Computed values

| compound | space group | case | functional | (11-20) out-of-plane strain [%] |
|---|---|---|---|---|
| NiAs-type IrSn | - | +0.5% biaxial strain in the (11-20) plane | r2SCAN meta-GGA | -0.659 |
| wurtzite beryllium selenide | P6_3mc, no. 186 | -1.5% biaxial strain in the (11-20) plane | r2SCAN meta-GGA | 0.788 |
| LaIrH6 | R-3m, no. 166 | -2.4% biaxial strain in the (11-20) plane | r2SCAN meta-GGA | 1.431 |
| ordered Cd0.25Zn0.75Se | R3m, no. 160 | -1.2% biaxial strain in the (11-20) plane | HSE06 hybrid DFT | 0.998 |